At the r²SCAN+rVV10 level, Cs2NiAl4Si2 (I4/mmm) shows a calculated density of 3.88 g cm⁻³, an E_compound − E_competing phases of 32 meV/atom, a crystal binding energy relative to isolated atoms of 3.69 eV atom⁻¹ and an electronic density of states at the Fermi level N(EF) of 0.19 per eV per atom.

According to DFT (r2SCAN), Sc₂Hf₅Ti₂N₁₀ (P-1) has a calculated density of 9.22 g cm⁻³, an E_compound − E_competing phases of 36 meV/atom, a crystal binding energy relative to isolated atoms of 7.09 eV atom⁻¹ and an electronic density of states at the Fermi level N(EF) of 0.24 per eV per atom.

According to DFT (r2SCAN), PbMgTeO₆ (P321) has a calculated density of 7.03 g cm⁻³, an E_compound − E_competing phases of -33 meV/atom and a crystal binding energy relative to isolated atoms of 4.19 eV atom⁻¹.

At the r²SCANh level, In₇HfV₇O₂₈(CO₄) (Cm) shows a calculated density of 4.95 g cm⁻³ and an E_compound − E_competing phases of 53 meV/atom.

At the DFT (r2SCAN) level, Zr₂₅Pd₂₇Sn₂₆ (R3) shows a calculated density of 8.20 g cm⁻³, a crystal binding energy relative to isolated atoms of 5.14 eV atom⁻¹ and an electronic density of states at the Fermi level N(EF) of 0.341 per eV per atom.

At the DFT-PBEsol level, MgTiPt₂ (Fm-3m) shows a calculated density of 12.46 g cm⁻³, an E_compound − E_competing phases of 59 meV/atom and an electronic density of states at the Fermi level N(EF) of 0.69 per eV per atom.

According to DFT (r2SCAN), NaZr₅N₇ (Cmcm) has a calculated density of 5.61 g cm⁻³, an E_compound − E_competing phases of 86 meV/atom and a crystal binding energy relative to isolated atoms of 6.47 eV atom⁻¹.

According to r²SCAN+rVV10, Nb₂Mo₃O₁₄ (Imm2) has a calculated density of 4.61 g cm⁻³, an E_compound − E_competing phases of 35 meV/atom and a crystal binding energy relative to isolated atoms of 6.13 eV atom⁻¹.

At the DFT (r2SCAN) level, Mn₄Rh₆CuAuIn₄ (P2₁) shows a calculated density of 10.39 g cm⁻³, an E_compound − E_competing phases of 39 meV/atom, a crystal binding energy relative to isolated atoms of 4.34 eV atom⁻¹ and an electronic density of states at the Fermi level N(EF) of 0.31 per eV per atom.

At the DFT (r2SCAN) level, Y₂BiScS₆ (Ibca) shows a calculated density of 4.13 g cm⁻³, an E_compound − E_competing phases of 33 meV/atom and a crystal binding energy relative to isolated atoms of 5.06 eV atom⁻¹.

According to r²SCAN+U+rVV10, Co₈(HPO₂Cl)(H₂PO₂)₇Cl₈·8H₂O (P1) has a calculated density of 2.55 g cm⁻³ and an E_compound − E_competing phases of 31 meV/atom.

According to DFT (r2SCAN), BaAg₂SiS₄ (I-42m) has a calculated density of 4.58 g cm⁻³, an E_compound − E_competing phases of -26 meV/atom and a crystal binding energy relative to isolated atoms of 4.09 eV atom⁻¹.

At the DFT (r2SCAN) level, Cs₄Tl₂PbHg₈CdS₁₆ (F222) shows a calculated density of 5.56 g cm⁻³, an E_compound − E_competing phases of 38 meV/atom and a crystal binding energy relative to isolated atoms of 2.47 eV atom⁻¹.

At the HSEsol level, PrAg₁₆Ga₈Al₇Se₃₂ (P1) shows a calculated density of 5.47 g cm⁻³ and an E_compound − E_competing phases of 29 meV/atom.

At the r²SCAN+rVV10 level, Na₃(OH)Te (R3m) shows a calculated density of 3.29 g cm⁻³, an E_compound − E_competing phases of -3 meV/atom and a crystal binding energy relative to isolated atoms of 3.14 eV atom⁻¹.

According to DFT (r2SCAN), Hf₃Sn₂N₂ (R-3m) has a calculated density of 11.63 g cm⁻³, a crystal binding energy relative to isolated atoms of 6.13 eV atom⁻¹ and an electronic density of states at the Fermi level N(EF) of 0.216 per eV per atom.